Simulation summary

Task: estimate the r²SCAN+rVV10 result for the reaction CH(CH3)2* → H* + C3H6(g) (β-hydride elimination; the group's β H atom goes to a surface Ge atom that is two bonds from its site) at the two atoms of one dimer (Ge-CH(CH3)2 and Ge-H) on otherwise clean Si(001)-2×1, with its top layer of Ge (periodic cell with a 2.36 nm² cross section) (remark: a state with two lone dangling bonds may have a lower, spin-polarized form).
Answer: reaction-induced change in the cell's outward surface dipole, with any gaseous byproduct removed, relative to the surface before the step -0.17 e Å

Q: What does r²SCAN+rVV10 give for the etch step (*Ge)2(*GeH)GeH + H2O(g) + H2O(g) → (*Ge)2GeH(OH) + *GeH2 + H2O(g) (H2O breaking the Ge-Ge dimer bond, with a second H2O as the proton's relay) on (100) germanium with a 2×1 dimer reconstruction and every dimer atom singly H-terminated (periodic slab with a lateral area of 1.28 nm²)?
A: The dipole moment change Δμ_z per cell (z pointing out of the surface, after minus before the step, any volatile product removed) is 0.08 e Å.

Task: estimate the r²SCAN+rVV10 result for the etch step (*Si)SiHCl2 + HF(g) → *SiH + SiHCl2F(g) (HF breaking the last Si-Si back bond) on Si(111), with one H on each top Si atom (1.15 nm² cell).
Answer: out-of-plane dipole change per cell at the transition state (relative to the surface before reaction, positive outwards) -0.16 e Å, Hirshfeld partial charge on the reacting fluorine in the transition state -0.14 e, Hirshfeld partial charge on the reacting hydrogen in the transition state 0.05 e and dipole moment change Δμ_z per cell (z pointing out of the surface, after minus before the step, any volatile product removed) 0.16 e Å

Q: What does r²SCAN+rVV10 give for the etch step (*N)2(*NH)SiF + HF(g) → (*N)2SiF2···*NH2 (HF adding across the Si-N back bond (to *NH); biaxially strained by -4%) on β-Si₃N₄(0001) with NH₂ and NH coverages of 6.0 and 6.0 nm⁻² (periodic slab with a lateral area of 1.38 nm²)?
A: The change Δp in the outward component of the cell's electric dipole moment from the starting surface to the final state with products adsorbed is -0.08 e Å.